HSE06 on r2SCAN+rVV10 geometries run on antiparallel-stacked PtS2 bilayer in the AbC AcB configuration, under a normal load of 4 GPa, stacking sequence read from the bottom, uppercase = anion (remark: not checked against measurements) finished: calculated band gap = 1.7 eV
ωB97M-V//r2SCAN+rVV10 run on Si(100)-(2×1):Cl with one Cl per dimer atom, B2H6 adsorbed, 1.18 nm² periodic slab model (remark: not checked against measurements) finished: molecular adsorption energy (negative if bound) = -0.21 eV
r2SCAN+rVV10 run on single N atom on freestanding graphene with one C monovacancy (remark: barely checked against measurements) finished: binding energy (at its deepest site, against the free atom, positive if bound) = 11.66 eV, energy relative to ½ N2 (at its deepest site) = -6.89 eV, energy relative to an adatom on the pristine sheet (at its deepest site) = -11.21 eV
r2SCAN+rVV10 run on 1T-hafnium disulfide (#164), interstitial H finished: distance from the H atom to its nearest neighbour, S (charge +1) = 1.34 Å, distance from the H atom to its nearest neighbour, Hf (charge -1) = 2.01 Å
r²SCAN run on HfZrO4 (Pc), interstitial H next to interstitial O, an ordered alloy, in its lowest form at each charge (remark: not checked against measurements) finished: relaxation volume (charge -1, Fermi level at the valence band top) = 9.8 Å³, relaxation volume (charge -1, Fermi level at the conduction band bottom) = 7.7 Å³, slope of the formation energy with tensile biaxial strain in the (001) plane (charge -1, Fermi level at the valence band top) = -106 meV/%, slope of the formation energy with tensile strain under uniaxial stress along [100] (charge -1, Fermi level at the valence band top) = -28 meV/%
scalar-relativistic Hartree-Fock run on an isolated pair of neutral Ne and Re atoms, lowest electronic state found, spin-unrestricted (remark: unlike r2SCAN's) finished: net number of unpaired spins (1.5 Å apart) = 5, net number of unpaired spins (1.6 Å apart) = 5
r2SCAN+rVV10 run on COS on Ru(0001) with one hcp-hollow O per four surface Ru atoms in a (2×2) arrangement, adsorbed without dissociation, 0.99/nm² (remark: partly dissociated, with a bond stretched by over 18%; at best metastable, as a reacted form is lower in r2SCAN+rVV10) finished: shortest bond from adsorbate C to surface Ru = 2.02 Å, shortest bond from adsorbate S to surface Ru = 2.36 Å, shortest bond from adsorbate O to surface Ru = 2.26 Å, largest change in S-C bond length on adsorption = 0.286 Å, largest change in C-O bond length on adsorption = 0.090 Å
DD-r2SCAN run on monoclinic HfO2 (P21/c), F on O's site next to a vacancy of O, on the O site with 3 Hf neighbours at a mean 2.08 Å and the O site with 3 Hf neighbours at a mean 2.08 Å, net spin 0 μB at charge +3 and 1 μB at charge +2 (remark: the pair isn't bound at some charges) finished: transition level above valence band (+3/+2) = 3.91 eV, transition level below conduction band (+3/+2) = 2.67 eV